[r2SCAN+rVV10] diamond(111), with one H on each top C atom, after replacing 4.6 H per nm² by Cl, surface unit cell of 0.88 nm² (remark: this method missed its lab check on level shifts): valence-band maximum (VBM) of the upper half-slab on the absolute vacuum scale = -5.34 eV, LUMO level of the upper half of the slab relative to vacuum = -1.35 eV
[HSE06//r2SCAN+rVV10] silicon (100)-(2×1) with a single bromine on each dimer atom, after 6.8 Br per nm² are replaced by fluorine, surface unit cell of 1.18 nm² (remark: r2SCAN+rVV10 missed its lab check on level shifts): valence-band maximum (VBM) of the upper half-slab on the absolute vacuum scale = -7.08 eV, LUMO level of the upper half of the slab relative to vacuum = -5.41 eV
[r2SCAN+rVV10] Ge(110), with one H on each top Ge atom, after adsorbing 0.7 HF per nm², 1.36 nm² cell (remark: a rebuilt layer, which a real surface needn't reach; this method missed its lab check on level shifts): valence-band maximum (VBM) of the upper half-slab on the absolute vacuum scale = -4.88 eV, LUMO level of the upper half of the slab relative to vacuum = -3.85 eV
[HSE06//r2SCAN+rVV10] clean SrO-terminated tetragonal SrTiO3(001) surface after substitution of 5.0 O nm⁻² by 2 Cl each, surface unit cell of 1.21 nm² (remark: a rebuilt layer, which a real surface needn't reach): valence-band maximum (VBM) of the upper half-slab on the absolute vacuum scale = -7.36 eV, LUMO level of the upper half of the slab relative to vacuum = -4.16 eV